Task: estimate the r2SCAN+rVV10 result for layered hexagonal (held flat) GaN with Li on 12.5% of the cation sites and Hf on 25% of the cation sites (stress-free, one quasi-random Ga30Hf12Li6N48 cell).
Answer: Q_Bader(Ga), mean 1.68 e, Q_Bader(Li), mean 0.88 e, Q_Bader(Hf), mean 2.36 e and Q_Bader(N), mean -1.75 e